Ga6AsN5 (P31m), Si substituting for Ga (site 2 of 3), 1 in 18; DFT (PBE); substitutional energy: 0.1 eV
(0001) rhombohedral Bi surface, film thickness 15.5 Å; PBEsol+SOC; E_vac − EF: 4.0 eV; vs lab value: Bi (rhombohedral, R-3m): work function 4.2 eV
CsSrBr2Cl (Pm); DFT (PBEsol); density ρ: 3.508 g cm⁻³; ⟨dNN⟩: 3.041 Å; unit cell dimension a: 5.926 Å; unit cell dimension b: 5.564 Å; c-axis lattice parameter: 5.970 Å; β (conventional cell): 90.32 deg
δ-FeSe; LAK; average DOS within approximately ±0.4 eV of the Fermi level: 1.023 states/eV per atom; spin polarization ratio near the Fermi energy: -46.33 %; maximum site-projected spin moment: 3.198 Bohr magnetons